First-principles data

PbO2 in Pnma, +1.5% biaxial strain in the (010) plane, other dimensions held | DFT (PBEsol) | E(ε) − E(0): 3.461 meV per atom | average of the two in-plane principal stresses (tension taken as positive): 3.128 GPa
alpha-Sn in Fd3̄m, +1.5% shear strain between [001] and [110] | GFN1-xTB (tight binding) | E(ε) − E(0): 0.689 meV per atom | shearing stress: 0.429 GPa
C₁₄H₄S₁₂ in P1̄, -2% biaxial strain in the (001) plane | r²SCAN+D3(BJ) | E(ε) − E(0): 0.800 meV per atom | average of the two in-plane principal stresses (tension taken as positive): -0.562 GPa
Sb8S9 in R-3m, -2.4% uniaxial strain along [1-100] | r²SCAN+D3(BJ) | E(ε) − E(0): 3.038 meV per atom | σ_uniaxial (tensile > 0): -1.670 GPa
Ni₅Al₆ in Immm, +2% biaxial strain in the (001) plane, other dimensions held | EAM (force field) | E(ε) − E(0): 10.11 meV per atom | average of the two in-plane principal stresses (tension taken as positive): 6.200 GPa
Cu₄SiGeTe₆ in Cm, -2.4% biaxial strain in the (100) plane | MACE-MPA-0 (machine-learned potential) | E(ε) − E(0): 8.512 meV per atom | average of the two in-plane principal stresses (tension taken as positive): -2.122 GPa
Cu₄ZnHgGe₂S₂Se₆ in Cm, +3% biaxial strain in the (001) plane | DFT (r2SCAN) | E(ε) − E(0): 13.64 meV per atom | average of the two in-plane principal stresses (tension taken as positive): 3.398 GPa
Ag₅Pd₃Al in Imm2, -2.4% biaxial strain in the (010) plane | CHGNet 0.3.0 (machine-learned potential) | E(ε) − E(0): 6.953 meV per atom | average of the two in-plane principal stresses (tension taken as positive): -2.585 GPa
fluorite-type PtSn₂ in Fm3̄m, +6.75% shear strain between [110] and [001] | PET-MAD-S 1.6 (machine-learned potential) | E(ε) − E(0): 5.594 meV per atom | shearing stress: 1.227 GPa
Hg2Ge2PAs3 in C2, -0.5% biaxial strain in the (001) plane | PET-OMat-S (machine-learned potential) | E(ε) − E(0): 0.382 meV per atom | average of the two in-plane principal stresses (tension taken as positive): -0.498 GPa
Pt2Sn3 in P21/m, +3% biaxial strain in the (010) plane, other dimensions held | CHGNet 0.3.0 (machine-learned potential) | E(ε) − E(0): 8.997 meV per atom | average of the two in-plane principal stresses (tension taken as positive): 1.852 GPa
CdGa₄Sb₄S in R3m, +2.4% uniaxial strain along [11-20] | MACE-MPA-0 (machine-learned potential) | E(ε) − E(0): 3.086 meV per atom | σ_uniaxial (tensile > 0): 1.405 GPa